DFT results

1. monoclinic Sc4InAl2N7 (Cm), neutral In-on-Sc antisite (site 1 of 4), pure-element reservoirs, 42-atom supercell: PBEsol formation enthalpy 4.8 eV
2. tetragonal Ca2Au4InAl3 (P-4m2), neutral Ca self-interstitial, pure-element reservoirs, 30-atom supercell: r²SCAN+SOC (remark: doubtful: it includes the strain energy of another functional's geometry) formation enthalpy 2.1 eV
3. AuCu3 (I4/mmm), neutral Au vacancy, 32-atom cell, Cu-rich: HSE06 (remark: doubtful: it includes the strain energy of another functional's geometry) formation enthalpy 1.1 eV
4. HfTiGe2O8 (Cm), neutral Ti-on-Ge antisite (site 2 of 2), 36-atom cell, from the pure elements: SevenNet-l3i5 (machine-learned potential) formation enthalpy -4.6 eV
5. cubic Sc4CdZnO8 (F-43m), neutral O self-interstitial, pure-element reservoirs, 28-atom supercell: PBEsol formation enthalpy 1.3 eV
6. PbCd5S3Te3 (Cm), neutral Pb-on-Cd antisite (site 4 of 5), 36-atom cell, from the pure elements: MACE-MPA-0+D3(BJ) (machine-learned potential) formation enthalpy 0.5 eV
7. cubic Sc2Rh6B (Fm-3m), neutral vacant Rh site, pure-element reservoirs, 36-atom supercell: PBEsol formation enthalpy 2.3 eV
8. monoclinic Au5In8Sb2 (Cm), neutral vacant In site (site 3 of 8), pure-element reservoirs, 45-atom supercell: r2SCAN formation enthalpy 0.4 eV